With RPBE//rev-vdW-DF2, we obtain for SiBr₃I* → SiBr₃* + I* on the Si-terminated Mo₅Si₃(110) surface (remark: DFT didn't follow the whole path; the reactant is unbound in this method, so this means little) an activation energy from the adsorbed reactant of 0.19 eV. With DD-PBE0 on HSE06 geometries, we obtain for a defect pair of a substitutional C impurity at the N site and a substitutional Be impurity at the B site in h-boron nitride (in the 0 charge state with spin 1, roughly C_2v point symmetry, at the measured lattice) (remark: such values missed their lab check; the ground state is unsure; not corrected for spin contamination; values under 150 MHz may be the supercell's) a spin-spin contribution to the zero-field splitting D of 19410 MHz and a spin-spin ZFS parameter abs(E_SS) of 15 MHz. Calculations on Cl on C's site next to Mg on Si's site in 4H-SiC (space group P63mc) (4H polytype, charge 0, spin 1/2, on the hexagonal site of C and the quasi-cubic site of Si, about C1 symmetry, nucleus: Cl with 3 Si at 2.21 to 2.47 Å and 1 Mg at 2.32 Å, part of the defect, 2.47 Å from the atom with the most spin) with HSE06 hybrid DFT (remark: the isotropic part lacks core polarization; in a test radical the isotropic part was over 25% off the all-electron value) yield a smallest-magnitude principal value of the ³⁵Cl hyperfine tensor of 48.7 MHz, a ³⁵Cl A-tensor eigenvalue with the middle absolute value of 49.8 MHz and a largest-magnitude principal value of the ³⁵Cl hyperfine tensor of 54.0 MHz. Calculations on *CH₃OH → *CH₃O + *H on CH₂CHCH₂*-precovered Ir(111), 2.9 CH₂CHCH₂* nm⁻² (in-plane cell area 1.03 nm²) with harmonic transition-state theory on RPBE//rev-vdW-DF2 (remark: the reactant is unbound in this method, so this means little) yield a log10 k_fwd (s⁻¹) at 200 °C of 3.0, a log10 k_fwd (s⁻¹) at 300 °C of 4.5 and a log10 k_fwd (s⁻¹) at 400 °C of 5.6. Calculations on an O atom (bonded to 1 Ga and 3 Zn; 3.69 Å from the defect) at an O vacancy holding one H (charge +1; as H on metal; the missing O was bonded to 1 Ga and 2 Zn; nearest metals Ga at 1.7 Å, Zn at 1.9 Å, Zn at 3.3 Å, Zn at 3.3 Å and Ga at 3.3 Å) in amorphous Ga-Zn oxide (Ga:Zn = 1:2) with LAK on r2SCAN geometries (remark: such values missed their lab check; a learned potential made the glass) yield a ¹⁷O quadrupolar coupling constant C_Q of 2.13 MHz. Calculations on a Zn atom (bonded to 4 O; 3.73 Å from the defect) at an O vacancy holding one H (charge -1; as H on metal; the missing O was bonded to 4 In; nearest metals In at 1.9 Å, In at 2.0 Å, In at 2.3 Å, In at 2.9 Å and Zn at 3.7 Å) in amorphous indium zinc oxide with an atomic In:Zn ratio of 5:1 with HSE06 on r2SCAN geometries (remark: such values missed their lab check; a learned potential made the glass; it may ionize in a larger cell; metals trap two of the electrons, and in HSE06 such forms are almost never as stable as charge +1) yield a zinc-67 quadrupolar coupling C_Q of -19.3 MHz. With CCSD(T)//ωB97X-D3(BJ), we obtain for gaseous GaCl(NEt2) (name: chloro(diethylamido)gallium) (remark: not checked against measurements; the ion is at best metastable) an IE_ad of 6.72 eV. With B3LYP-D4/C-PCM, we obtain for the transition state in the aqueous oxidation of the Ge-H bond of GeH2(GeH3)-H (a cluster model of germanium) by H2O2 with NH3 (3 further explicit waters, etchant at 1 mol/L, its parts already together, one-step oxidation; at this point: Ge-O forms, H-O forms, Ge-H breaks, O-O breaks and H transfer) a d(Ge–H) for the bond to the leaving group of 1.656 Å, an imaginary frequency magnitude of 771 cm^-1, a bond-forming Ge–O distance of 2.850 Å and an angle between the forming bond and the leaving-group bond of 13 deg. With HISS, we obtain for (N₂)_i in a-InGaZnO₄ (3 K/ps quench) (mean over sites beside voids) (remark: a learned potential made the glass; not checked against measurements; a lower hop is often missed; one hop doesn't show how mobile it is) an E_mig of the lowest-barrier single jump of N₂ at q = 0 of 1.76 eV. With RPBE on r2SCAN+rVV10 geometries, we obtain for a short-circuited RuAl(110)/wurtzite ZnO(0001)/RuAl(110) capacitor (8 cation planes in the film, lattice mismatch taken up by straining the CsCl-type RuAl, sharp-interface monodomain model) (remark: the same calculation in HSE06 missed its lab check; the electrode is strained by up to 6.2%; an electrode reconstructed; carriers spilled into the film in r2SCAN+rVV10, so barriers and fields reflect a pinned band edge, not the interface) an electron injection barrier at the electrode from which the polarization points away of -1.01 eV, a φ_Bn at the interface where P points from the film into the electrode of 0.08 eV, a p-type Schottky barrier with polarisation pointing away from the interface of 1.92 eV and a hole barrier Φ_h at the interface with positive bound polarization charge of 0.83 eV. Calculations on an O atom (bonded to 2 In and 1 Ga; 2.98 Å from the defect) at interstitial H (charge -1; as H on metal; nearest metals In at 1.8 Å, Ga at 2.9 Å, Ga at 3.0 Å, Ga at 3.2 Å and Ga at 3.3 Å) in amorphous indium gallium oxide with an atomic In:Ga ratio of 1:1 with r2SCAN meta-GGA (remark: not checked against measurements; a learned potential made the glass; usually not the lowest form at this charge; without the cell's charged background, about 0.2 eV higher per unit of positive charge; with the core hole its sign may differ) yield an initial-state O 1s core-level binding energy shift relative to the O average in the defect-free film of -0.30 eV and an O 1s BE shift (initial state only, same atom, defective minus pristine) of -0.10 eV. With r2SCAN+rVV10, we obtain for a C atom (bonded to O and Mo, and to O of the surface) of intact adsorbed Mo(CO)6 on clean (001) face of HfO₂ in the monoclinic phase (areal coverage of 0.95 per square nanometer) (remark: the surface is metastable, as it has a lower form; a bond of the surface opens) a carbon–oxygen bond length of 1.37 Å, a carbon–molybdenum bond length of 2.19 Å, a C–O(surf) bond length of 1.27 Å and a vertical position with respect to the top non-H surface atom prior to adsorption of 1.0 Å. With r2SCAN ΔSCF on r2SCAN+rVV10 geometries, we obtain for a C atom (in a molecule with no bond to the surface; bonded to 3 C) of intact adsorbed benzaldehyde on Ru(0001) with one fcc-bound H atom per top-layer Ru atom (areal coverage of 0.99 per square nanometer) (remark: not checked against measurements) an initial-state part of the C 1s shift (relative to C bonded to 3 C in gaseous benzaldehyde, after adding the adsorbate-free surface's work function) of 0.31 eV. Calculations on a Zn atom (bonded to 3 O; to 4 O without the defect; 3.52 Å from the defect) at an O vacancy (charge +2; the missing O was bonded to 2 In and 1 Ga; nearest metals Ga at 1.8 Å, In at 2.0 Å, In at 2.5 Å, In at 3.4 Å and Zn at 3.5 Å) in amorphous indium gallium zinc oxide with an atomic ratio of In:Ga:Zn = 3:1:1 with HSE06 on r2SCAN geometries (remark: such values missed their lab check; a learned potential made the glass; includes a lasting rearrangement of the glass) yield a zinc-67 quadrupolar coupling C_Q of 47.6 MHz. Calculations on an O atom (of a hydroxyl; neighbours Ga at 2.06 Å (which has 5 O), In at 2.12 Å (5 O); H at 0.993 Å; 0.99 Å from the defect) at interstitial H (charge -1; as a hydroxyl; nearest metals Ga at 2.4 Å, In at 2.4 Å, Ga at 2.5 Å, Zn at 2.6 Å and Ga at 2.7 Å) in amorphous indium gallium zinc oxide with an atomic ratio of In:Ga:Zn = 1:4:1 with HSE06 on r2SCAN geometries (remark: such values missed their lab check; a learned potential made the glass; metals trap two of the electrons, and in HSE06 such forms are almost never as stable as charge +1) yield a ¹⁷O quadrupolar coupling constant C_Q of -5.00 MHz and a quadrupolar asymmetry parameter η_Q of 0.89. Calculations on an O atom (in a molecule with no bond to the surface; bonded to C; one of 3 alike) of intact adsorbed tricarbonyl(1,3-cyclohexadiene)ruthenium on amorphous Al₂O₃ with 7.2 OH groups/nm² (areal coverage of 0.90 per square nanometer) with HSE06 ΔSCF on r2SCAN+rVV10 geometries (remark: its lab check passed, but had no case like this; one small patch, and a learned potential made the glass; the surface is metastable, as it has a lower form) yield a binding energy E_b of the oxygen 1s level with respect to the vacuum level of the surface without adsorbates (calibrated to one measured line) of 538.99 eV and an O 1s binding energy shift relative to the substrate peak of 2.99 eV. Calculations on 1L-HfOBr₂ in the NbOI₂-type phase (PE phase, fully optimized cell) with DFT (PBEsol) (remark: not checked against measurements; it has no polar well) yield an E − E_polar of 0.0 meV per 8-atom cell. With ωB97M-V//ωB97X-D3(BJ), we obtain for gaseous Cr(C6H6)(CO)3 (name: (benzene)tricarbonylchromium) (remark: not checked against measurements; the double hybrid and the other functionals disagree) an ionization energy without geometry relaxation of 7.15 eV. Calculations on an ordered monolayer of the phosphonic acid C6H7O3P (R-PO(OH)2 → RPO3* + H2, R = phenyl) on bare (111)-oriented rhodium surface with r2SCAN+rVV10 on rev-vdW-DF2 geometries (remark: not checked against measurements; a small difference, which magnifies errors) yield a reaction energy ΔE_r per molecule inserted into the monolayer (from 3.22 to 4.02 molecules/nm², negative if downhill) of -1.7 eV and a reaction energy ΔE_r per molecule inserted into the monolayer (from 4.02 to 4.60 molecules/nm², negative if downhill) of -1.0 eV. Calculations on fluorine incorporated in place of oxygen in an amorphous oxide of In, Ga and Zn in the atomic ratio 1:3:6 (site: O, original coordination: 4 Zn (1.93, 1.98, 2.00, 2.11 Å)) with DD-PBE0 (remark: a learned potential made the glass; not checked against measurements; one site in one model) yield a Fermi level, counted upwards from the conduction band minimum, at which the ion takes two electrons and parts into a neutral O vacancy and a distant ion (charge +1) of 0.06 eV. Calculations on the reaction B-O + HBr → B-Br + H-O of one molecule with one B-O bond in borophosphosilicate glass (Si₂₈B₆P₄O₇₅, B:P:Si = 3:2:14) (arithmetic mean across 3 typical bonds) with rev-vdW-DF2 on r2SCAN+rVV10 geometries (remark: the same calculation in r2SCAN+rVV10 missed its lab check on reaction energies; the glass is a bond-switching model; at some sites the attacked bond doesn't fully break) yield an E(product) − E(empty glass) − E(free molecule) of 0.78 eV. Calculations on vacancy-assisted Ir migration in nickel monoaluminide (NiAl) (space group Pm3̄m) (starting from Ir_Al + V_Al, lowest-energy pair with Ir moved to the Ni site) with PBEsol on r2SCAN geometries (remark: not checked against measurements; a lower, disordered structure isn't counted) yield an E_b(solute–vacancy), with E_b > 0 for attraction of 0.35 eV. Calculations on a C atom (bonded to 3 H and O) of intact adsorbed MeOH on fluorinated (110) face of rutile-phase TiO₂ carrying 5.2 terminal and 5.2 bridging fluorine atoms per square nanometer (areal coverage of 0.87 per square nanometer) with r2SCAN on r2SCAN+rVV10 geometries (remark: one of several forms of this termination; the surface is metastable, as it has a lower form) yield a ground-state QTAIM charge of C of 0.43 e, an atoms-in-molecules (AIM) charge on C with the core vacancy present and its charge counted of -0.59 e and a screening electrons gained by the adsorbate with the core hole (Bader count, which overstates charge transfer) of 0.16. Calculations on an O atom (neighbours Ga at 1.91 Å (which has 3 O), Zn at 2.06 Å (4 O), In at 2.11 Å (5 O), In at 2.34 Å (6 O); 3.21 Å from the defect) at interstitial H (charge -1; as H on metal; nearest metals Ga at 1.6 Å, Zn at 1.8 Å, In at 2.5 Å, Zn at 2.7 Å and Ga at 3.1 Å) in amorphous indium gallium zinc oxide with an atomic ratio of In:Ga:Zn = 4:1:1 with LAK on r2SCAN geometries (remark: such values missed their lab check; a learned potential made the glass; usually not the lowest form at this charge; includes a lasting rearrangement of the glass) yield a ¹⁷O quadrupolar coupling constant C_Q of 2.34 MHz and a quadrupolar asymmetry parameter η_Q of 0.85.